DFT results

With GGA-PBEsol, we obtain for bcc lead a ρ of 11.54 g/cc, an average nearest-neighbour interatomic distance of 3.384 Å, an a-axis lattice constant of 3.907 Å and an average nearest-neighbor distance at the 8-coordinate Pb site of 3.384 Å. Experimentally, Pb (Fm-3m) has a density of 11.34 g/cm³ (cast).
With r²SCAN, we obtain for CoCuAl$_2$ (I4/mmm, No. 139) a ρ of 6.090 g/cc, an average nearest-neighbour interatomic distance of 2.464 Å, an a-axis lattice constant of 4.036 Å and an average nearest-neighbor distance at the 8-coordinate Cu site of 2.502 Å.
With r²SCAN, we obtain for Li3GaN2 (Ia-3) (-2% biaxial strain in the (110) plane) a ρ of 3.724 g/cc, an average nearest-neighbour interatomic distance of 1.996 Å, a minimum distance from Li to its nearest neighbors of 2.012 Å, a distance from lithium to the furthest atom in its first coordination sphere of 2.521 Å and a lattice strain Δd/d$_0$ of the (110) planes of 0.842 %. Experiment gives unstrained Li3GaN2 (cubic, Ia-3) a density of 3.35 g/cm³ (experimental, not X-ray density).
With HSE06+D3, we obtain for C8H4As2 (P21/c) a ρ of 1.879 g/cc, an average nearest-neighbour interatomic distance of 1.257 Å, an a-axis lattice constant of 4.419 Å, a lattice constant b of 8.210 Å, a lattice parameter c of 12.54 Å and a lattice angle β of the conventional cell of 103.7 deg.
With r²SCAN, we obtain for CoPdAs (Pnma, No. 62) a ρ of 9.874 g/cc, an average nearest-neighbour interatomic distance of 2.367 Å, an a-axis lattice constant of 6.500 Å, a lattice constant b of 3.647 Å, a lattice parameter c of 6.818 Å and a minimum nearest-neighbour distance for Pd of 2.539 Å.
With HSE, we obtain for silver yttrium molybdate (YAgMo$_2$O$_8$) (P-3m1, No. 164) a ρ of 4.158 g/cc, an average nearest-neighbour interatomic distance of 1.860 Å, an a-axis lattice constant of 5.956 Å, a lattice parameter c of 6.716 Å and an average nearest-neighbor distance at the 6-coordinate Y site of 2.246 Å.
Calculations on La$_3$RhPd$_2$Ga$_3$ (P-62m, No. 189) with r²SCAN yield a ρ of 8.106 g/cc, an average nearest-neighbour interatomic distance of 2.824 Å, an a-axis lattice constant of 7.238 Å, a lattice parameter c of 4.252 Å and an average nearest-neighbor distance at the 13-coordinate La site of 3.300 Å.
Calculations on HfZrCuNiSn$_4$ (Pmm2, No. 25) with r²SCAN yield a ρ of 9.161 g/cc, an average nearest-neighbour interatomic distance of 2.765 Å, an a-axis lattice constant of 4.180 Å, a lattice constant b of 4.217 Å, a lattice parameter c of 8.913 Å and an average nearest-neighbor distance at the 12-coordinate Ni site of 2.841 Å.